First-principles data

hexagonal CaBi [No. 194], +0.8% (0001) biaxial strain
functional: PET-OMat-S (machine-learned potential)
energy relative to the unstrained cell: 1.194 meV/atom
mean in-plane stress, positive in tension: 0.647 GPa

BaAuAgGe2 [I-4m2]
functional: HSE
remark: doubtful: it includes the strain energy of another functional's geometry
formation energy: -0.4 eV per atom

hexagonal ReIr3 [No. 194]
functional: optB86b-vdW
formation energy: -0.1 eV per atom

orthorhombic TiHfNi [No. 69], at the lattice parameters of TiTaNi
functional: HSE12+SOC
density of states within about 0.2 eV of the Fermi level: 0.483 states/eV per atom

cubic AlTaO4 [No. 216]
functional: PBE0-1/3
remark: without LO-TO splitting
highest zone-center phonon frequency: 1099 cm⁻¹

trigonal GeIn4STe6 [No. 164]
functional: rVV10
formation energy: -0.2 eV per atom

orthorhombic RhPt2Zn [No. 65]
functional: HSEsol
lowest optical phonon at the zone centre (negative if imaginary): 74.40 cm⁻¹

tetragonal CaMgYZn [No. 99]
functional: LDA
volume: 24 Å³ per atom

K2PbSTe [P21/m], +3.6% shear strain between [100] and [010]
functional: HISS+SOC
theoretical smallest direct gap: 1.769 eV

orthorhombic TaNbC2 [No. 59]
functional: GAM
density of states within about 0.2 eV of the Fermi level: 0.325 states/eV per atom

Ga7PBi6 [I-4m2]
functional: BEEF-vdW
volume: 32 Å³ per atom

tetragonal MgBeGe2Sb4 [No. 82]
functional: GGA-PBEsol
volume: 28 Å³ per atom

epsilon1-Cu3Ge [No. 59]
functional: vdW-DF-cx
density of states within about 0.2 eV of the Fermi level: 0.280 states/eV per atom

orthorhombic FePt5 [No. 65]
functional: PBEsol+DMFT
largest lasting moment of a d shell in the paramagnet: 2.924 μB
largest instantaneous moment of a d shell: 3.059 μB

monoclinic InAl2As2Sb [No. 6]
functional: GGA-PBEsol
lowest optical phonon at the zone centre (negative if imaginary): 26.16 cm⁻¹

tetragonal MgIn2SnN4 [No. 121], at the lattice parameters of MgGa2SnN4
functional: r²SCAN
remark: doubtful
mean electronic relative permittivity: 5.971
long-wavelength refractive index (mean over directions): 2.444

Sn2Ge2STeSe2 [Pm]
functional: PBE0
remark: doubtful: it includes the strain energy of another functional's geometry
energy of mixing from Sn2Ge2SSe3 and Sn2Ge2STe3 in the Pm structure: -3.704 meV/atom

cubic MgHfPd2 [No. 225]
functional: rSCAN
formation energy: -0.7 eV per atom

ScAl3N4 [P3m1], +1% biaxial strain in the (0001) plane
functional: GGA-PBEsol
lowest optical phonon at the zone centre (negative if imaginary): 126.6 cm⁻¹
mean lattice thermal conductivity at 300 K: 83.57 W/(m K)
lattice thermal conductivity across the c axis at 300 K: 104.4 W/(m K)
lattice thermal conductivity along the c axis at 300 K: 41.88 W/(m K)
mean lattice thermal conductivity at 300 K with a single isotope of each element: 83.63 W/(m K)

tetragonal HfTaCd [No. 129]
functional: GGA-PBEsol
elastic constant C33: 116.2 GPa
elastic constant C44: 71.86 GPa
Drude plasma energy (mean over directions): 3.991 eV
Drude plasma energy (in the basal plane): 4.461 eV
Drude plasma energy (along c): 2.828 eV
resistivity times mean free path, ρλ (mean over directions): 14.12 10⁻¹⁶ Ω m²

Sc3InN4 [Pm-3m], at 6 GPa
functional: r²SCAN
lattice constant a: 4.512 Å
density: 5.528 g/cm³
mean distance to the nearest neighbour: 2.256 Å
shortest distance from N to its first shell of neighbours: 2.256 Å
longest distance from N to its first shell of neighbours: 2.256 Å
change in volume: -2.746 %

orthorhombic TiWRu2 [No. 63]
functional: r2SCAN+SOC
density of states within about 0.2 eV of the Fermi level: 0.895 states/eV per atom

trigonal Cd4Hg4S7Se [No. 156]
functional: Stillinger-Weber (force field)
elastic constant C44: 28.09 GPa
Poisson's ratio (Hill average): 0.290
longitudinal speed of sound in a polycrystal: 4.059 km/s
transverse speed of sound in a polycrystal: 2.207 km/s
elastic Debye temperature: 249.7 K

monoclinic HfSSe [No. 12]
functional: optPBE-vdW
lowest optical phonon at the zone centre (negative if imaginary): 51.12 cm⁻¹